Calculated properties

formula; space group; case; functional; remark; result
molybdenum; Im-3m; magnesium on the molybdenum site at a pure edge dislocation with Burgers vector along ⟨100⟩, slip vector ⟨100⟩ on (011), line sense along ⟨011⟩, one defect per 8.9 Å of dislocation length; GGA-PBEsol; the same calculation in r2SCAN missed its lab check in other metals; defect–dislocation interaction energy, with attraction counted as positive 0.92 eV
otherwise H-covered Si0.5Ge0.5(001)-2×1, strained to the lattice of Si (−2.0%); -; "reaction SiHCl3(g) → SiHCl2* + Cl* (dissociative adsorption; SiHCl2 goes to the Ge atom and Cl to the Si atom) at the two atoms of one dimer (bare Si and bare Ge), 2.36 nm² cell"; HSE06-D3(BJ)//r2SCAN+rVV10; "r2SCAN+rVV10 missed its lab check on barriers; a barrierless path may exist; one random arrangement of the alloy"; "forward reaction barrier from the adsorbed state 0.33 eV; transition-state energy relative to the separated reactants -0.30 eV; reverse activation barrier E_a(rev) 2.07 eV; ΔE‡_overall, largest rise from any state to a subsequent one 0.33 eV"